Calculated properties

Crystal; Space group; Method; Remark; Result
NbWMo₂; No. 216; r²SCAN; -; "interband contribution to ε2 at 3 eV 21; interband contribution to ε2 at 5 eV 24"
Y₅ScIr₆; No. 65; r²SCAN; -; "second-order elastic constant C44 61.4 GPa; second-order elastic constant C55 61.6 GPa; second-order elastic constant C66 48.3 GPa"
NaCeSeS; No. 160; r2SCAN+rVV10; -; "per-atom electron population of the occupied Ce(5d) states 1.7; per-atom electron population of the occupied Ce(4f) states 1.2; VBM-referenced center of mass of the occupied Ce 4f partial DOS -0.31 eV; per-atom electron population of the occupied Se(4p) states 4.8; VBM-referenced center of mass of the occupied Se 4p partial DOS -2.76 eV; per-atom electron population of the occupied S(3p) states 4.8"
KCu₂TaS₄; No. 40; HSE06; -; computed bandgap energy 3.0 eV
Ca4InGe4; C2/c; r²SCAN; -; "principal component of the electric field gradient at the indium site -6.32 ×10²¹ V/m²; asymmetry parameter η of the In EFG tensor 0.69; magnitude of the In quadrupole coupling constant 118 MHz; In NQR frequency ν_NQR (highest line) 18.9 MHz"
ScHfCo4; F-43m; r²SCAN; -; "Sc spin moment magnitude (with SOC) 0.33 μ_B; Hf spin moment magnitude (with SOC) 0.35 μ_B; Co spin moment magnitude (with SOC) 1.40 μ_B; net spin moment μS from a spin-orbit calculation 4.04 μB per formula unit"
Li3V5O8; C2/m; r2SCAN+U; -; me* 0.76 m₀
BaY₂Ag₃; No. 123; r²SCAN; -; "average net Bader charge per Ba atom 1.06 e; average net Bader charge per Y atom 1.60 e; average net Bader charge per Ag atom -1.42 e"
HfRh4; I4/m; r²SCAN; metallic, and in good metals electrons carry most of the heat; "K/G 2.17; longitudinal wave speed cL 5.41 km/s; S-wave velocity VS 2.89 km/s; average sound velocity 3.23 km/s; characteristic Debye temperature Θ 391 K; minimum phonon thermal conductivity 1.0 W m⁻¹ K⁻¹"
CuCoTiS4; Imma; r²SCAN; -; incompressibility 108 GPa
Sr2Ag3Au2; C2/m; r²SCAN; -; density of states at the Fermi level 0.31 per eV per atom
Pd₁₂Pt₃Cu; No. 123; r²SCAN; -; "μ_0M_s 0.27 T; spin polarization of the density of states at the Fermi level -41 %"